amorphous SiO2 with 4.1 OH per nm², reaction O-[C10H23Si]* + HfCp(NMe2)3 → O-Hf(C5H5)(NMe2)2* + [C10H23Si]NMe2 (HfCp(NMe2)3 = (cyclopentadienyl)tris(dimethylamido)hafnium) at a full inhibitor layer of (dimethylamino)dimethyl(octyl)silane (bound by SiMe2(nOct)(NMe2) + H* → SiC10H23* + C2H7N; 2.8 per nm²), 1.45 nm² cell, gas at 10 Pa by transition-state theory on ωB97M-V//r2SCAN+rVV10 (remark: not checked against measurements; a higher saddle may lie on the way; an unconfirmed saddle; one patch of a glass that a learned potential made; the slab has a lower form; with estimated vibrations) -> k_B T² d ln k/dT for the reaction from the adsorbed state at 250 °C 3.24 eV, log10[k(250 °C)/s⁻¹] for the adsorbed precursor state reacting -21.0, log10 γ (γ = reaction probability per collision) at 250 °C -29.3
W(110) (clean surface), reaction Hf(MeCp)2Me2 → C14H19Hf* + H* (by C-H scission; Hf(MeCp)2Me2 = dimethylbis(methylcyclopentadienyl)hafnium) at a full inhibitor layer of acetylacetone (enol) (bound by Hacac → C5H7O2* + ½ H2; 2.7 per nm²), less one molecule per cell,, 1.48 nm² supercell, gas pressure 10 Pa by transition-state theory on optB88-vdW//r2SCAN+rVV10 (remark: not checked against measurements; with estimated vibrations) -> k_B T² d ln k/dT for the reaction from the adsorbed state at 250 °C 0.79 eV, log10[k(250 °C)/s⁻¹] for the adsorbed precursor state reacting 5.5, log10 of the backward rate constant (s⁻¹) at 250 °C 2.9, log10 γ (γ = reaction probability per collision) at 250 °C -0.3
amorphous HfO2 surface bearing 6.7 OH groups per nm², reaction O-H* + Hf(NMe2)4 → O-Hf(NMe2)3* + HNMe2 (Hf(NMe2)4 = tetrakis(dimethylamido)hafnium) at a full inhibitor layer of (3-aminopropyl)triethoxysilane (bound by APTES + H* → SiC7H18NO2* + C2H6O; 1.7 per nm²), less one molecule per cell,, 1.19 nm² supercell, gas pressure 10 Pa by transition-state theory on HSE06-D3(BJ)//r2SCAN+rVV10 (remark: not checked against measurements; one patch of a glass that a learned potential made; the reference layer relaxed to a lower form; with estimated vibrations) -> k_B T² d ln k/dT for the reaction from the adsorbed state at 250 °C 0.37 eV, log10[k(250 °C)/s⁻¹] for the adsorbed precursor state reacting 9.5, log10 of the backward rate constant (s⁻¹) at 250 °C 8.5, log10 γ (γ = reaction probability per collision) at 250 °C 0.0
Cu(111) (clean surface), reaction Ru(tmm)(CO)3 → Ru(tmm)(CO)2* + CO* (Ru(tmm)(CO)3 = tricarbonyl(trimethylenemethane)ruthenium) at a full inhibitor layer of 1,3-diisopropylimidazol-2-ylidene (bound by IiPr → IiPr*; 1.3 per nm²), less one molecule per cell,, 1.48 nm² supercell, gas pressure 10 Pa by transition-state theory on rev-vdW-DF2//r2SCAN+rVV10 (remark: not checked against measurements; with estimated vibrations) -> k_B T² d ln k/dT for the reaction from the adsorbed state at 250 °C 0.35 eV, log10[k(250 °C)/s⁻¹] for the adsorbed precursor state reacting 9.7, log10 of the backward rate constant (s⁻¹) at 250 °C 2.4, log10 of the forward turnover frequency in s⁻¹ at 250 °C, neglecting the reverse reaction 0.6
clean TiN (100) facet, reaction Ru(tmm)(CO)3 → Ru(tmm)(CO)2* + CO* (Ru(tmm)(CO)3 = tricarbonyl(trimethylenemethane)ruthenium) at a full inhibitor layer of isopropanol (bound by iPrOH → C3H7O* + ½ H2; 5.0 per nm²), 1.78 nm² supercell, gas pressure 10 Pa by transition-state theory on rev-vdW-DF2//r2SCAN+rVV10 (remark: not checked against measurements; its electronic state is in doubt; with estimated vibrations) -> k_B T² d ln k/dT for the reaction from the adsorbed state at 250 °C 2.33 eV, log10[k(250 °C)/s⁻¹] for the adsorbed precursor state reacting -11.1, log10 of the forward turnover frequency in s⁻¹ at 250 °C, neglecting the reverse reaction -22.0
ruthenium (0001) surface with an ordered (2×2) oxygen adlayer in hcp hollows at 1/4 monolayer coverage, reaction Ru(EtCp)2 → C14H17Ru* + H* (by C-H scission, on the surface's metal atoms; Ru(EtCp)2 = bis(ethylcyclopentadienyl)ruthenium) at a full inhibitor layer of butanethiol (bound by BuSH → C4H9S* + ½ H2; 5.7 per nm²), less one molecule per cell,, 1.76 nm² supercell, gas pressure 10 Pa by transition-state theory on r2SCAN+rVV10 (remark: not checked against measurements; an unconfirmed saddle; the reference layer relaxed to a lower form; with estimated vibrations) -> k_B T² d ln k/dT for the reaction from the adsorbed state at 250 °C 1.45 eV, log10 of the frequency factor for reaction of the adsorbed molecule in s⁻¹ at 250 °C 14.1, log10[k(250 °C)/s⁻¹] for the adsorbed precursor state reacting 0.1, log10 γ (γ = reaction probability per collision) at 250 °C -13.5